DFT results

clean Cu(111), RuO4 adsorbed on a full inhibitor layer of octylphosphonic acid (bound by OctPO3H2 → PC8H18O3* + ½ H2; 5.4 per nm²), supercell area of 1.48 nm²
functional: transition-state theory on r2SCAN+rVV10
remark: not checked against measurements; with estimated vibrations
Arrhenius activation energy of molecular desorption (250 °C): 0.38 eV
log10 of the prefactor of molecular desorption in s⁻¹ (250 °C): 15.4
log10 of the rate constant of molecular desorption in s⁻¹ (150 °C): 10.8
log10 of the rate constant of molecular desorption in s⁻¹ (250 °C): 11.7
log10 of the rate constant of molecular desorption in s⁻¹ (350 °C): 12.3

bare W(110), SiH3(NSi2H6) adsorbed on a full inhibitor layer of aniline (bound by aniline → C6H6N* + ½ H2; 2.7 per nm²), 1.48 nm² cell
functional: transition-state theory on optB88-vdW//r2SCAN+rVV10
remark: not checked against measurements; it binds more strongly between the inhibitors; with estimated vibrations
Arrhenius activation energy of molecular desorption (250 °C): 0.67 eV
log10 of the rate constant of molecular desorption in s⁻¹ (150 °C): 8.0
log10 of the rate constant of molecular desorption in s⁻¹ (250 °C): 9.6
log10 of the rate constant of molecular desorption in s⁻¹ (350 °C): 10.6

TiN (100), bare, Mo(CO)6 adsorbed on a full inhibitor layer of 1,3-dimethylimidazol-2-ylidene (bound by IMe → C5H7N2* + ½ H2; 3.4 per nm²), supercell area of 1.78 nm²
functional: transition-state theory on r2SCAN+rVV10
remark: not checked against measurements; its electronic state is in doubt; the adsorbed precursor is ionized, so this holds only at about one per cell; with estimated vibrations
Arrhenius activation energy of molecular desorption (250 °C): 0.73 eV
log10 of the prefactor of molecular desorption in s⁻¹ (250 °C): 16.4
log10 of the rate constant of molecular desorption in s⁻¹ (150 °C): 7.7
log10 of the rate constant of molecular desorption in s⁻¹ (250 °C): 9.4
log10 of the rate constant of molecular desorption in s⁻¹ (350 °C): 10.5

a-Al2O3 (7.2 OH nm⁻²) bearing Ru(chd)(CO)2* from Ru(chd)(CO)3 → Ru(chd)(CO)2* + CO, H2 adsorbed, supercell area of 1.11 nm²
functional: transition-state theory on HSE06-D3(BJ)//r2SCAN+rVV10
remark: not checked against measurements; one patch of a glass that a learned potential made; the slab has a lower form
Arrhenius activation energy of molecular desorption (250 °C): 0.03 eV
log10 of the rate constant of molecular desorption in s⁻¹ (150 °C): 12.9
log10 of the rate constant of molecular desorption in s⁻¹ (250 °C): 12.9
log10 of the rate constant of molecular desorption in s⁻¹ (350 °C): 13.0
log10 of the rate constant of molecular desorption in s⁻¹ (450 °C): 13.0

disordered RuO2 layer on Ru(0001), with 3.8 OH per nm² (a model of ruthenium's native oxide), tetrakis(dimethylamido)hafnium adsorbed on a full inhibitor layer of pyridine (bound by pyridine → pyridine*; 1.9 per nm²), less one molecule per cell,, 1.57 nm² cell
functional: transition-state theory on optB88-vdW//r2SCAN+rVV10
remark: not checked against measurements; its electronic state is in doubt; one patch of a glass that a learned potential made; with estimated vibrations
Arrhenius activation energy of molecular desorption (250 °C): 2.03 eV
log10 of the rate constant of molecular desorption in s⁻¹ (150 °C): -2.0
log10 of the rate constant of molecular desorption in s⁻¹ (250 °C): 2.6
log10 of the rate constant of molecular desorption in s⁻¹ (350 °C): 5.8

amorphous HfO2 with 6.7 OH/nm², trichloro(propyl)silane adsorbed, supercell area of 1.19 nm²
functional: transition-state theory on optB88-vdW//r2SCAN+rVV10
remark: not checked against measurements; includes a rearrangement of the surface; one patch of a glass that a learned potential made
Arrhenius activation energy of molecular desorption (250 °C): 0.82 eV
log10 of the rate constant of molecular desorption in s⁻¹ (150 °C): 9.1
log10 of the rate constant of molecular desorption in s⁻¹ (250 °C): 11.0
log10 of the rate constant of molecular desorption in s⁻¹ (350 °C): 12.3
log10 of the rate constant of molecular desorption in s⁻¹ (450 °C): 13.1

TiC (100), bare, tetrakis(dimethylamido)hafnium adsorbed on a full inhibitor layer of butanethiol (bound by BuSH → C4H9S* + H*; 2.5 per nm²), less one molecule per cell,, supercell area of 1.21 nm²
functional: transition-state theory on r2SCAN+rVV10
remark: not checked against measurements; crowded by its periodic images; with estimated vibrations
Arrhenius activation energy of molecular desorption (250 °C): 2.06 eV
log10 of the prefactor of molecular desorption in s⁻¹ (250 °C): 22.5
log10 of the rate constant of molecular desorption in s⁻¹ (150 °C): -2.2
log10 of the rate constant of molecular desorption in s⁻¹ (250 °C): 2.6
log10 of the rate constant of molecular desorption in s⁻¹ (350 °C): 5.7

clean c-TaN(100), distorted, HfCl4 adsorbed on a full inhibitor layer of pyridine (bound by pyridine → C5H4N* + ½ H2; 5.2 per nm²), less one molecule per cell,, supercell area of 1.54 nm²
functional: transition-state theory on rev-vdW-DF2//r2SCAN+rVV10
remark: not checked against measurements; its electronic state is in doubt; the ideal slab's distortion is peculiar to this cell; with estimated vibrations
Arrhenius activation energy of molecular desorption (250 °C): 1.62 eV
log10 of the rate constant of molecular desorption in s⁻¹ (150 °C): -1.4
log10 of the rate constant of molecular desorption in s⁻¹ (250 °C): 2.3
log10 of the rate constant of molecular desorption in s⁻¹ (350 °C): 4.8

clean Ru(0001), bis(cyclopentadienyl)dimethylhafnium adsorbed on a full inhibitor layer of (dimethylamino)trimethylsilane (bound by SiMe3(NMe2) → SiC5H14N* + ½ H2; 1.9 per nm²), less one molecule per cell,, supercell area of 1.57 nm²
functional: transition-state theory on rev-vdW-DF2//r2SCAN+rVV10
remark: not checked against measurements; the inhibitors move aside, over an unknown barrier; with estimated vibrations
Arrhenius activation energy of molecular desorption (250 °C): 1.38 eV
log10 of the rate constant of molecular desorption in s⁻¹ (150 °C): 3.8
log10 of the rate constant of molecular desorption in s⁻¹ (250 °C): 7.0
log10 of the rate constant of molecular desorption in s⁻¹ (350 °C): 9.1

amorphous SiO2 with 4.1 OH/nm², bis(ethylcyclopentadienyl)ruthenium adsorbed on a full inhibitor layer of benzoic acid (bound by PhCOOH + OH* → C7H5O2* + H2O; 3.4 per nm²), less one molecule per cell,, supercell area of 1.45 nm²
functional: transition-state theory on ωB97M-V//r2SCAN+rVV10
remark: not checked against measurements; one patch of a glass that a learned potential made; the slab has a lower form; with estimated vibrations
Arrhenius activation energy of molecular desorption (250 °C): 1.29 eV
log10 of the rate constant of molecular desorption in s⁻¹ (150 °C): 2.8
log10 of the rate constant of molecular desorption in s⁻¹ (250 °C): 5.8
log10 of the rate constant of molecular desorption in s⁻¹ (350 °C): 7.8

Si(110), with one H on each top Si atom, MoCl5 adsorbed, 1.25 nm² cell
functional: transition-state theory on HSE06-D3(BJ)//r2SCAN+rVV10
remark: not checked against measurements; its electronic state is in doubt
Arrhenius activation energy of molecular desorption (250 °C): 0.51 eV
log10 of the rate constant of molecular desorption in s⁻¹ (150 °C): 10.6
log10 of the rate constant of molecular desorption in s⁻¹ (250 °C): 11.7
log10 of the rate constant of molecular desorption in s⁻¹ (350 °C): 12.5
log10 of the rate constant of molecular desorption in s⁻¹ (450 °C): 13.0

amorphous MoO3, OH coverage 4.1 nm⁻² (native MoOx model), bis(ethylcyclopentadienyl)ruthenium adsorbed on a full inhibitor layer of acetic acid (bound by AcOH + OH* → C2H3O2* + H2O; 4.1 per nm²), less one molecule per cell,, supercell area of 1.46 nm²
functional: transition-state theory on optB88-vdW//r2SCAN+rVV10
remark: not checked against measurements; a structure isn't fully relaxed; one patch of a glass that a learned potential made; the reference layer relaxed to a lower form; with estimated vibrations
Arrhenius activation energy of molecular desorption (250 °C): 0.89 eV
log10 of the rate constant of molecular desorption in s⁻¹ (150 °C): 7.6
log10 of the rate constant of molecular desorption in s⁻¹ (250 °C): 9.6
log10 of the rate constant of molecular desorption in s⁻¹ (350 °C): 11.0

bare (001) face of TiSi2 in the C54 structure (Strukturbericht notation), H2 adsorbed on a full inhibitor layer of trimethoxy(propyl)silane (bound by Si(nPr)(OMe)3 → SiC5H13O2* + CH3O*; 1.3 per nm²), supercell area of 1.57 nm²
functional: transition-state theory on optB88-vdW//r2SCAN+rVV10
remark: r2SCAN+rVV10 missed its lab check on layers' densities and losses; the slab has a lower form
Arrhenius activation energy of molecular desorption (250 °C): 0.26 eV
log10 of the rate constant of molecular desorption in s⁻¹ (150 °C): 11.7
log10 of the rate constant of molecular desorption in s⁻¹ (250 °C): 12.3
log10 of the rate constant of molecular desorption in s⁻¹ (350 °C): 12.7
log10 of the rate constant of molecular desorption in s⁻¹ (450 °C): 12.9

(0001) facet of hexagonal La2O3 bearing 10.0 hydroxyl (OH) groups per square nanometer, HfCl4 adsorbed on a full inhibitor layer of aniline (bound by aniline + OH* → C6H6N* + H2O; 3.3 per nm²), less one molecule per cell,, supercell area of 1.20 nm²
functional: transition-state theory on rev-vdW-DF2//r2SCAN+rVV10
remark: not checked against measurements; the slab has a lower form; the surface has many forms, and lower ones may exist; with estimated vibrations
Arrhenius activation energy of molecular desorption (250 °C): 1.43 eV
log10 of the rate constant of molecular desorption in s⁻¹ (150 °C): 2.2
log10 of the rate constant of molecular desorption in s⁻¹ (250 °C): 5.4
log10 of the rate constant of molecular desorption in s⁻¹ (350 °C): 7.6

Si-H/NH-terminated β-Si3N4(0001) (6.0 and 6.0 nm⁻², respectively), tricarbonyl(trimethylenemethane)ruthenium adsorbed, supercell area of 1.50 nm²
functional: transition-state theory on r2SCAN+rVV10
remark: not checked against measurements
Arrhenius activation energy of molecular desorption (250 °C): 0.42 eV
log10 of the prefactor of molecular desorption in s⁻¹ (250 °C): 16.9
log10 of the rate constant of molecular desorption in s⁻¹ (150 °C): 11.9
log10 of the rate constant of molecular desorption in s⁻¹ (250 °C): 12.9

clean Mo(110), MoCl5 adsorbed on a full inhibitor layer of octylphosphonic acid (bound by OctPO3H2 → PC8H18O3* + ½ H2; 5.9 per nm²), less one molecule per cell,, supercell area of 1.54 nm²
functional: transition-state theory on r2SCAN+rVV10
remark: not checked against measurements; each molecule is taken to wait as the bound ion; the adsorbed precursor is ionized, so this holds only at about one per cell; the reference layer relaxed to a lower form; with estimated vibrations
Arrhenius activation energy of molecular desorption (400 °C): 1.47 eV
log10 of the prefactor of molecular desorption in s⁻¹ (400 °C): 16.8
log10 of the rate constant of molecular desorption in s⁻¹ (250 °C): 2.7
log10 of the rate constant of molecular desorption in s⁻¹ (400 °C): 5.9
log10 of the rate constant of molecular desorption in s⁻¹ (550 °C): 7.8

clean Co(0001), dicarbonyl(cyclopentadienyl)cobalt adsorbed on a full inhibitor layer of aniline (bound by aniline → C6H6N* + ½ H2; 2.0 per nm²), less one molecule per cell,, supercell area of 1.47 nm²
functional: transition-state theory on rev-vdW-DF2//r2SCAN+rVV10
remark: not checked against measurements; with estimated vibrations
Arrhenius activation energy of molecular desorption (250 °C): 2.74 eV
log10 of the rate constant of molecular desorption in s⁻¹ (150 °C): -14.0
log10 of the rate constant of molecular desorption in s⁻¹ (250 °C): -7.8
log10 of the rate constant of molecular desorption in s⁻¹ (350 °C): -3.5

bare Rh(111), MoOCl4 adsorbed, 0.99 nm² cell
functional: transition-state theory on optB88-vdW//r2SCAN+rVV10
remark: not checked against measurements; a lower, reacted state exists; its electronic state is in doubt; r2SCAN+rVV10's magnetism here may be an artefact
Arrhenius activation energy of molecular desorption (250 °C): 3.12 eV
log10 of the rate constant of molecular desorption in s⁻¹ (150 °C): -20.1
log10 of the rate constant of molecular desorption in s⁻¹ (250 °C): -12.9
log10 of the rate constant of molecular desorption in s⁻¹ (350 °C): -8.1
log10 of the rate constant of molecular desorption in s⁻¹ (450 °C): -4.7